Simulation summary

r2SCAN-D4/SMD//B3LYP-D4 predicts that the aqueous cleavage of the Si-H bond of Si(OSiH3)3-H (a cluster model of silicon's native oxide) by water (helped by ethylenediamine) (3 further explicit waters, etchant at 1 mol/L, associative path) (remark: this method missed its lab check) has a Gibbs energy barrier at 25 °C (largest rise from the reactants or any minimum reached first) of 53.6 kJ/mol and a log10 of the Eyring rate per bond in s⁻¹ (25 °C, 1 mol/L of etchant) of 3.4.

DLPNO-CCSD(T)/CBS//B3LYP-D4 plus ωB97M-V/SMD solvation gives the aqueous cleavage of the Si-N bond of Si(NH2)2(OH)-NHSiH3 (a cluster model of silicon nitride) by water (1 further explicit water, in pure water, associative path) (remark: this method missed its lab check; ωB97M-V's Si-N barriers are far below those from measured etch rates) a Gibbs energy barrier at 25 °C (largest rise from the reactants or any minimum reached first) of 82.9 kJ/mol and a log10 of the Eyring rate per bond in s⁻¹ (25 °C, in pure water) of -1.7.

ωB97M-V/C-PCM//B3LYP-D4 predicts that the aqueous oxidation of the Si-Ge bond of SiH(OH)2-GeH3 (a cluster model of SiGe) by H2O2 with HF (3 further explicit waters, etchant at 1 mol/L, its parts already together, multistep oxidation) (remark: this method missed its lab check; ωB97M-V's barriers for Ge and SiGe are far above those from measured etch rates) has a Gibbs energy barrier at 25 °C (largest rise from the reactants or any minimum reached first) of 80.3 kJ/mol and a log10 of the Eyring rate per bond in s⁻¹ (25 °C, 1 mol/L of preassociated etchant) of -1.3.

ωB97M-V/C-PCM//B3LYP-D4 gives the aqueous cleavage of the Si-O bond of Si(OSi(OH)3)F2-OSi(OH)3 (a cluster model of SiO2) by acid hydrolysis with H3O⁺ (3 additional explicit H₂O, etchant at 1 mol L⁻¹, alternative pathway (associative) rather than the lowest found) (remark: this method missed its lab check; probably too high, as the hydronium must stay beside the bond) a Gibbs energy barrier at 25 °C (largest rise from the reactants or any minimum reached first) of 94.4 kJ/mol.

LC-ωPBE-D3(BJ)/SMD//B3LYP-D4 predicts that the Si–N bond-breaking reaction of the SiCN model cluster Si(CH3)(OH)2-NHSiH3 with HF and H3PO4 in water (1 M pre-complexed etchant, +3 explicit H2O, associative route) (remark: this method missed its lab check; ωB97M-V's Si-N barriers are far below those from measured etch rates) has a Gibbs energy barrier at 25 °C (largest rise from the reactants or any minimum reached first) of 34.8 kJ/mol and a log10 of the Eyring rate per bond in s⁻¹ (25 °C, 1 mol/L of preassociated etchant) of 6.7.

DLPNO-CCSD(T)/CBS//B3LYP-D4 plus ωB97M-V/SMD solvation gives the aqueous cleavage of the Si-Si bond of SiH(SiH3)F-SiH3 (a cluster model of silicon) by acid hydrolysis with H3O⁺ (3 further explicit waters, etchant at 1 mol/L, an alternative to the lowest path found, direct path with no adduct) (remark: this method missed its lab check; probably too high, as the hydronium must stay beside the bond) a Gibbs energy barrier at 25 °C (largest rise from the reactants or any minimum reached first) of 177.9 kJ/mol.

LC-ωPBE-D3(BJ)/SMD//B3LYP-D4 gives the breaking of the Zr-O bond by aqueous F⁻ in zirconium silicate modeled as the cluster Zr(OSiH3)2(OH)-OSiH3 (explicit solvation by 3 extra H2O, etchant conc. 1 M, alternate mechanism to the lowest found, via initial addition of the new ligand to the metal) (remark: this method missed its lab check; the metal has fewer neighbors than in many solids, so may react far more easily than its film; the metal may hold too few waters; ωB97M-V's barriers on metals are below measured ones; forms with a further bridge, which can be much lower, were left out) a Gibbs energy barrier at 25 °C (largest rise from the reactants or any minimum reached first) of 79.0 kJ/mol.

ωB97M-V/SMD//B3LYP-D4 predicts that the aqueous oxidation of the Ge-Si bond of Ge(OH)3-SiH3 (a cluster model of SiGe) by peracetic acid (3 further explicit waters, etchant at 1 mol/L, multistep oxidation) (remark: this method missed its lab check; ωB97M-V's barriers for Ge and SiGe are far above those from measured etch rates) has a Gibbs energy barrier at 25 °C (largest rise from the reactants or any minimum reached first) of 66.6 kJ/mol, a log10 of the Eyring rate per bond in s⁻¹ (25 °C, 1 mol/L of etchant) of 1.1 and a log10 of the second-order Eyring rate constant per bond in L mol⁻¹ s⁻¹ (25 °C, dilute limit) of 1.1.

ωB97M-V/SMD//B3LYP-D4 gives the aqueous cleavage of the Si-Ge bond of SiH2(GeH3)-GeH3 (a cluster model of SiGe) by water (6 further explicit waters, in pure water, associative path) (remark: this method missed its lab check; ωB97M-V's barriers for Ge and SiGe are far above those from measured etch rates) a Gibbs energy barrier at 25 °C (largest rise from the reactants or any minimum reached first) of 102.1 kJ/mol and a log10 of the Eyring rate per bond in s⁻¹ (25 °C, in pure water) of -5.1.

LC-ωPBE-D3(BJ)/SMD//B3LYP-D4 gives the Si–N bond-breaking reaction between HF and Si(NH2)2(OH)-NHSiH3 (silicon nitride in the cluster approximation) under aqueous conditions (microsolvated with 1 extra H2O, 1 mol·L⁻¹ etchant, associative (via adduct)) (remark: this method missed its lab check; probably overstates the barrier, as another protonated group would leave first; ωB97M-V's Si-N barriers are far below those from measured etch rates) a Gibbs energy barrier at 25 °C (largest rise from the reactants or any minimum reached first) of 73.8 kJ/mol and a log10 of the Eyring rate per bond in s⁻¹ (25 °C, 1 mol/L of etchant) of -0.1.

ωB97M-V/C-PCM//B3LYP-D4 gives the Y-O hydrolysis step in acidic wet etching of Y2O3 (modeled by the Y(OH)F(H2O)-OY(OH)2(H2O) cluster) with aqueous H3O⁺ (3 more waters included explicitly, 1 mol dm⁻³ etchant, proceeds by hydrolysis) (remark: this method missed its lab check; the metal has fewer neighbors than in many solids, so may react far more easily than its film; the metal may hold too few waters; ωB97M-V's barriers on metals are below measured ones; forms with a further bridge, which can be much lower, were left out) a Gibbs energy barrier at 25 °C (largest rise from the reactants or any minimum reached first) of 65.4 kJ/mol and a log10 of the Eyring rate per bond in s⁻¹ (25 °C, 1 mol/L of etchant) of 1.3.

ωB97M-V/C-PCM//B3LYP-D4 gives bond-breaking attack by two HF on the Si–C bond of the low-k SiOCH model cluster Si(OSiH3)(OH)2–CH3 in water (1 M pre-complexed etchant, +3 explicit H2O, associative route) (remark: this method missed its lab check) a Gibbs energy barrier at 25 °C (largest rise from the reactants or any minimum reached first) of 180.1 kJ/mol and a log10 of the Eyring rate per bond in s⁻¹ (25 °C, 1 mol/L of preassociated etchant) of -18.8.

ωB97M-V/C-PCM//B3LYP-D4 gives Si-H bond oxidation by H2O2 together with HF in water, with the Si(OSiH3)2(SiH3)-H cluster representing silicon's native oxide (3 extra explicit H2O, preassociated etchant at 1 mol/L, multistep oxidation) (remark: this method missed its lab check) a Gibbs energy barrier at 25 °C (largest rise from the reactants or any minimum reached first) of 136.0 kJ/mol and a log10 of the Eyring rate per bond in s⁻¹ (25 °C, 1 mol/L of preassociated etchant) of -11.0.

ωB97M-V/C-PCM//B3LYP-D4 predicts that the aqueous oxidation of the Si-Si bond of SiH2F-SiH3 (a cluster model of silicon) by H2SO5 (3 further explicit waters, etchant at 1 mol/L, its parts already together, an alternative to the lowest path found, one-step oxidation) (remark: this method missed its lab check) has a Gibbs energy barrier at 25 °C (largest rise from the reactants or any minimum reached first) of 118.6 kJ/mol.

r2SCAN-D4/SMD//B3LYP-D4 predicts that the W-O hydrolysis step in acidic wet etching of WO3 (modeled by the WO2(OH)-OWO2OH cluster) with aqueous H3O⁺ (2 more waters included explicitly, 1 mol dm⁻³ etchant, proceeds by hydrolysis) (remark: this method missed its lab check; rough, as its top isn't a saddle; the metal has fewer neighbors than in many solids, so may react far more easily than its film; the metal may hold too few waters; ωB97M-V's barriers on metals are below measured ones; forms with a further bridge, which can be much lower, were left out) has a Gibbs energy barrier at 25 °C (largest rise from the reactants or any minimum reached first) of 31.3 kJ/mol and a log10 of the Eyring rate per bond in s⁻¹ (25 °C, 1 mol/L of etchant) of 7.3.

PBE0-D3(BJ)/SMD//B3LYP-D4 predicts that the reaction of SiH2(SiH3)-SiH3 with H2O2/NH3 in water (Si-Si bond oxidation, silicon cluster model) (3 additional explicit waters, 1 M preassociated etchant, alternative (not the lowest) path, multistep oxidation) (remark: this method missed its lab check; rough, as a constrained structure stands in for a saddle) has a Gibbs energy barrier at 25 °C (largest rise from the reactants or any minimum reached first) of 79.9 kJ/mol.

LC-ωPBE-D3(BJ)/SMD//B3LYP-D4 predicts that Si-Si bond cleavage in SiH(SiH3)2-SiH3 (a cluster model of silicon) by OH⁻ in aqueous solution (2 additional explicit water molecules, 1 M etchant, associative mechanism) (remark: this method missed its lab check) has a Gibbs energy barrier at 25 °C (largest rise from the reactants or any minimum reached first) of 66.5 kJ/mol and a log10 of the Eyring rate per bond in s⁻¹ (25 °C, 1 mol/L of etchant) of 1.1.

PBE0-D3(BJ)/SMD//B3LYP-D4 gives the aqueous oxidation of the SiF-Si back bond at a corner site of an H-capped Si10 cluster modelling silicon (111), by H2O2 with NH3 (3 extra explicit H2O, preassociated etchant at 1 mol/L, multistep oxidation) (remark: this method missed its lab check) a Gibbs energy barrier at 25 °C (largest rise from the reactants or any minimum reached first) of 39.1 kJ/mol and a log10 of the Eyring rate per bond in s⁻¹ (25 °C, 1 mol/L of preassociated etchant) of 6.0.

PBE0-D3(BJ)/SMD//B3LYP-D4 gives Ge–O bond cleavage in Ge(OGeH3)2(OH)-OGeH3 (a cluster model of GeO2) by H2O2 in aqueous solution with the reagent's O–O bond left intact (3 additional explicit water molecules, 1 M etchant, associative mechanism) (remark: this method missed its lab check) a Gibbs energy barrier at 25 °C (largest rise from the reactants or any minimum reached first) of 63.6 kJ/mol and a log10 of the Eyring rate per bond in s⁻¹ (25 °C, 1 mol/L of etchant) of 1.6.

r2SCAN-D4/SMD//B3LYP-D4 gives Si–N bond scission by aqueous HF/H3PO4 in the SiN_x model cluster Si(NH2)(OH)2-NH2 (1 M pre-complexed etchant, +3 explicit H2O, associative route) (remark: this method missed its lab check; ωB97M-V's Si-N barriers are far below those from measured etch rates) a Gibbs energy barrier at 25 °C (largest rise from the reactants or any minimum reached first) of 56.5 kJ/mol and a log10 of the Eyring rate per bond in s⁻¹ (25 °C, 1 mol/L of preassociated etchant) of 2.9.

ωB97M-V/C-PCM//B3LYP-D4 predicts that the aqueous oxidation of the Si-Si bond of SiH(OH)-SiH2 in the ring SiH(OH)(SiH2)3 (a cluster model of amorphous silicon) by H2O2 (3 further explicit waters, etchant at 1 mol/L, multistep oxidation) (remark: this method missed its lab check) has a Gibbs energy barrier at 25 °C (largest rise from the reactants or any minimum reached first) of 85.9 kJ/mol and a log10 of the Eyring rate per bond in s⁻¹ (25 °C, 1 mol/L of etchant) of -2.2.

LC-ωPBE-D3(BJ)/SMD//B3LYP-D4 predicts that the aqueous cleavage of the Si-N bond of Si(NH2)3-NH2 (a cluster model of silicon nitride) by water (2 further explicit waters, in pure water, an alternative to the lowest path found, associative path) (remark: this method missed its lab check; ωB97M-V's Si-N barriers are far below those from measured etch rates) has a Gibbs energy barrier at 25 °C (largest rise from the reactants or any minimum reached first) of 80.3 kJ/mol.

PBE0-D3(BJ)/SMD//B3LYP-D4 gives Si–Si bond cleavage in the silicon cluster model SiF3-SiF3 by OH⁻ in aqueous solution (3 additional explicit water molecules, 1 M etchant, associative mechanism) (remark: this method missed its lab check) a Gibbs energy barrier at 25 °C (largest rise from the reactants or any minimum reached first) of 47.3 kJ/mol and a log10 of the Eyring rate per bond in s⁻¹ (25 °C, 1 mol/L of etchant) of 4.5.

ωB97M-V/C-PCM//B3LYP-D4 predicts that the Si-O hydrolysis step in acidic wet etching of SiO2 (modeled by the Si(OH)F2-OSiH3 cluster) with aqueous H3O⁺ (1 further explicit water, etchant at 1 M, a competing associative pathway, the lowest found being a different one) (remark: this method missed its lab check; with so few waters the barrier may be far off) has a Gibbs energy barrier at 25 °C (largest rise from the reactants or any minimum reached first) of 106.3 kJ/mol.